beta-NaFeO2-type MgSiN₂, (100)-plane biaxial strain: +2.25%, cell clamped out of plane by PBEsol -> strain energy per atom 13.71 meV atom⁻¹, average in-plane normal stress (+ tensile, − compressive) 8.757 GPa
zincite (ZnO), under +1.5% shear between [1-100] and [11-20] by PBEsol -> strain energy per atom 0.325 meV atom⁻¹, shear component of the stress tensor 0.589 GPa